Task: estimate the r2SCAN+rVV10 result for initially clean rutile GeO2(110) with 8.4 O atoms per nm² each replaced by 2 F atoms (1.07 nm² surface cell) (remark: from a provisional projection; sensitive to the slab's thickness).
Answer: mean F-Ge ICOHP for added F bonded to 1 Ge -7.99 eV and ⟨ICOBI⟩(F–Ge), added F, CN_Ge = 1 0.69